Computed values

[HISS] O vacancy near the interface in ZrO2/SiO2/Si(001), 2.3 Å into the amorphous SiO2 from interface 3, the second interface of SiO2 with ZrO2, at a site bonded to 2 Si (remark: one site in one model; includes a wider rearrangement of the stack; not converged with the cell's size; the same calculation in HSE06 missed its lab check): defect level (+2/0) above EV of silicon = 0.23 eV
[TASK] interstitial nitrogen near the interface between Si4O5N2 and Si(001), 1.5 Å into the Si from interface 2, bonded to 3 Si at charge +1, bonded to 2 Si at charge -1 (remark: one site in one model; includes a wider rearrangement of the stack; its rebonding leaves an atom further out short of a bond; the defect moves or rebonds away from this site; the same calculation in HSE06 missed its lab check): defect level (+1/0) above EV of silicon = 0.28 eV
[HSE06] B on Si's site with added H near the interface of Si3N4 on Si(001), 0.7 Å into the Si from interface 1 (remark: one site in one model; one charge is only metastable; includes a wider rearrangement of the stack; this method missed its lab check): defect level (+2/+1) above EV of silicon = -0.02 eV, defect level (+2/0) above EV of silicon = -0.19 eV, defect level (+1/0) above EV of silicon = -0.36 eV, defect level (0/-1) above EV of silicon = 1.58 eV, defect level (0/-2) above EV of silicon = 1.38 eV, defect level (-1/-2) above EV of silicon = 1.17 eV
[HSE06] nitrogen vacancy near the Si2N2O/Si(001) interface, 0.4 Å into the amorphous Si2N2O from interface 1, at a site bonded to 3 Si (remark: one site in one model; a metastable level; this method missed its lab check): defect level (0/-1) above EV of silicon = 0.99 eV, energy from the 0/-1 defect level up to the conduction band minimum of silicon = 0.14 eV, (0/-1) charge transition level above the a-Si2N2O VBM = 2.51 eV, Ec − E(0/-1), amorphous Si2N2O = 2.50 eV